Computed values

Crystal & Space group & System & Method & Result \\
\hline
monoclinic Al$_{2}$AsSb & Pm & - & MS-B86bl & E$_{f}$ -0.32 eV/atom \\
PtInF6 & P-1 & neutral Pt vacancy, 32-atom cell, from the pure elements & PBEsol & defect formation enthalpy ΔH$_{f}$ -0.57 eV \\
tetragonal CuCo$_{2}$Hf$_{3}$ & P4/mmm & Cu-site Fe, site fraction 1/4 & PET-OMat-S (machine-learned potential) & substitutional energy -0.35 eV \\
rhombohedral Ni$_{4}$CaO$_{8}$ & R$\bar{3}$m & O-site P (site 2 of 2), 3.12% P-doped & N12-SX & total magnetic moment per cell 7 μ_B; maximum site-projected spin moment 1.669 μ_B \\
(10$\bar{1}$0) trigonal Sn$_{3}$CuAuCo surface & P$\bar{3}$m1 & 10.6 Å slab & PET-OMat-S (machine-learned potential) & surface energy 0.73 J m-2 \\
tetragonal In$_{2}$Pd$_{9}$Ta & I4/mmm & - & r2SCAN & density ρ 12.07 g/cm³; mean nearest-neighbour distance 2.753 Å; lattice constant a 5.623 Å; c lattice constant 23.81 Å; mean separation ⟨d⟩ between indium and its 12 closest neighbors 2.822 Å \\
tetragonal Zn$_{4}$LaMg$_{8}$ & I4/mmm & neutral Zn-on-La antisite, 52-atom supercell & r2SCAN+SOC & N(E) within ~0.4 eV of E$_{F}$ 0.356 states/eV per atom \\
orthorhombic In$_{5}$Ir & Pmma & neutral In vacancy (site 3 of 4), 24-atom supercell & HISS & N(E) within ~0.4 eV of E$_{F}$ 0.329 states/eV per atom \\